Computed values

r2SCAN meta-GGA run on LiTi₄O₈ (F4̄3m) finished: K_0 = 130 GPa
AMSET (on r²SCAN's bands) run on ScSb₃Te₆ (R3̄m) finished: photodiode electron mobility μ_n = 59.4 cm²/(V s), hole mobility in the photodiode = 63.1 cm²/(V s)
r²SCAN+rVV10 run on CrSI (Pmmn) finished: ρ = 4.56 g cm⁻³, formation energy with respect to competing phases = 11 meV atom⁻¹, E_coh per atom = 3.62 eV per atom
r2SCAN meta-GGA run on Hg₂CdS₃ (Imm2), temperature: 300 finished: lattice contribution to the thermal conductivity at 300 K, maximized over direction (Boltzmann equation, r2SCAN functional) = 0.88 W m-1 K-1, Tr(κ_L)/3 of the isotopically pure material at 300 K (BTE, r2SCAN functional) = 0.74 W m-1 K-1, four-phonon contribution to the total scattering rate of heat-carrying phonons at 300 K (BTE, r2SCAN) = 37.9 %, phonon mean free path at 50% cumulative lattice thermal conductivity at 300 K (BTE, r2SCAN) = 6.9 nm, r2SCAN-BTE κ_l ∥ a at 300 K = 0.88 W m-1 K-1, lattice thermal conductivity along the b axis at 300 K (BTE, r2SCAN) = 0.58 W m-1 K-1
r2SCAN meta-GGA run on LiSc₄Ni₃ (I4/mmm) finished: K_0 = 91 GPa
isotropic Eliashberg theory in r²SCAN run on HfCu₄Cd (F4̄3m) finished: T_c (isotropic Migdal–Eliashberg) = 0.0 K
r2SCAN meta-GGA run on BeAl₂SiN₄ (Pc) finished: average volume per atom = 9 Å3/atom
HSE06 hybrid DFT run on stannite CuZn₂GaSe₄ (I4̄2m) finished: magnetic moment per atom = 0.0 μB/atom
HSE06 with independent particles, at long wavelengths run on LaCu3S3 (R-3) finished: zero-frequency IPA birefringence from the HSE06 band structure = 0.130, static refractive index (HSE06, independent-particle approximation) = 2.69
r2SCAN meta-GGA run on TiTaMo (I4mm) finished: ρ = 10.75 g cm⁻³, formation energy with respect to competing phases = 65 meV atom⁻¹, E_coh per atom = 6.13 eV per atom, DOS at E_F = 1.37 per eV per atom
an optimally tuned hybrid (PBE-based, with a spin-orbit correction) run on Cu2MgSiTeSe3 (Cm) finished: calculated E_g,dir − E_g,fund (OT hybrid functional) = 0.00 eV
r2SCAN meta-GGA run on Ti₃SiN₂ (P6₃/mmc) finished: minimum over directions of the phonon-limited resistivity ρ at 300 K (r2SCAN, with SOC correction if any) = 49.36 uOhm cm
rev-vdW-DF2 run on Bi₂GeTe₄ (R3̄m) finished: formation energy per atom = -0.2 eV per atom [measured: formation enthalpy -149.8 kJ/mol (298 K, EMF)]
time-dependent r²SCAN run on TiMoN₂ (P6₃/mmc) finished: main EELS peak energy (TDDFT) = 27.0 eV
r2SCAN meta-GGA run on Ag₅Al₃ (Amm2), (122) surface plane finished: specific surface energy = 1.0 J/m2
HSEsol run on Sr₃Al₂As₄ (Pnma) finished: calculated E_g^dir = 1.92 eV, calculated E_g (with SOC) = 1.84 eV, ρ = 4.41 g cm⁻³, formation energy with respect to competing phases = 16 meV atom⁻¹ [measured: Sr3Al2As4 (monoclinic, C2/c): density 4.259 g/cm³ (200 K, from X-ray cell)]
HSE06 hybrid DFT run on stronalsite (Na₂SrAl₄Si₄O₁₆) finished: calculated E_g^dir = 6.63 eV
Boltzmann equation in r²SCAN run on TiGeO₄ (Cmmm) finished: off-diagonal share of the lattice thermal conductivity at 300 K from r2SCAN Boltzmann transport = 2.59 %, ratio of maximum to minimum directional lattice thermal conductivity at 300 K from the Boltzmann transport equation with the r2SCAN functional = 2.18, smallest principal value of the lattice thermal conductivity tensor at 300 K from the Boltzmann transport equation with r²SCAN = 12.61 W m-1 K-1, average frequency-normalised phonon linewidth at 300 K (Boltzmann transport, r2SCAN) = 2.40 %, r²SCAN-calculated mean κ_ph at 300 K = 18.78 W m-1 K-1
r²SCANh run on SrMg2N2 (P-3m1) finished: magnetic moment per atom = 0.0 μB/atom
r²SCAN with the coupling to phonons run on Th3P4-type La₃S₄ finished: linear specific heat coefficient γ_el (r2SCAN, incl. any SOC correction) = 49.05 mJ/(mol K²)
r²SCAN, quasi-harmonic to first order run on CrMnSi₂ (P2₁) finished: average linear CTE at 300 K (r2SCAN) = 8.7 10⁻⁶/K, mean linear CTE (300–1000 K, r2SCAN) = 9.77 10⁻⁶/K, thermodynamic Gruneisen parameter γ_th at T = 300 K from the r2SCAN meta-GGA = 1.62, α_V B_T (300 K, r²SCAN) = 4.82 MPa/K
r2SCAN meta-GGA run on Ti₂MoTl (P4/mmm) finished: ρ = 9.32 g cm⁻³, formation energy with respect to competing phases = -50 meV atom⁻¹, E_coh per atom = 4.41 eV per atom, DOS at E_F = 0.42 per eV per atom
anisotropic Eliashberg theory in r²SCAN run on LiMgGe (F4̄3m), spin-orbit: if heavy finished: superconducting transition temperature from anisotropic Eliashberg theory in r2SCAN, including any correction for spin-orbit coupling = 0.9 K
r2SCAN meta-GGA run on KPt₂Ge₂ (I4/mmm) finished: ρ = 8.46 g cm⁻³, formation energy with respect to competing phases = 54 meV atom⁻¹, E_coh per atom = 4.47 eV per atom, DOS at E_F = 0.59 per eV per atom
Boltzmann equation in r²SCAN run on Sr2PbO4-type cadmium orthostannate finished: off-diagonal share of the lattice thermal conductivity at 300 K from r2SCAN Boltzmann transport = 6.00 %, ratio of maximum to minimum directional lattice thermal conductivity at 300 K from the Boltzmann transport equation with the r2SCAN functional = 1.78, smallest principal value of the lattice thermal conductivity tensor at 300 K from the Boltzmann transport equation with r²SCAN = 5.35 W m-1 K-1, average frequency-normalised phonon linewidth at 300 K (Boltzmann transport, r2SCAN) = 2.90 %, κ_l,avg (300 K, phonon BTE, r2SCAN) = 6.99 W m-1 K-1
HSE06 hybrid DFT run on Li₂CeAs₂ (P3̄m1), temperature: 300 finished: component of the lattice thermal conductivity tensor along c at 300 K (DFT-HSE06, BTE) = 7.20 W m-1 K-1
r²SCAN+U+rVV10 run on molybdenum(III) chloride (P6₃/mcm) finished: K_0 = 15 GPa
r²SCAN+rVV10 run on Bi₂TeS₂ (R3̄m) finished: average volume per atom = 29 Å3/atom
HSE06 hybrid DFT run on Cd₂ZnO₃ (Imm2) finished: calculated electronic band gap = 1.3 eV
Boltzmann equation in r²SCAN+U run on Ni₂Ge₃O₈ (C2/m) finished: wave-like tunneling fraction of the lattice thermal conductivity at 300 K from the Boltzmann transport equation with r2SCAN+U = 2.10 %, average phonon linewidth-to-frequency ratio at 300 K from the Boltzmann transport equation with r2SCAN+U = 1.36 %
DD-r²SCANH with spin-orbit coupling run on Zn₂SiO₅ (Imm2) finished: offset of the lowest direct gap above the band gap computed with DD-r²SCANH = 0.04 eV
r2SCAN meta-GGA run on Ca₃Ni₆RuB₂ (Cm) finished: K_0 = 117 GPa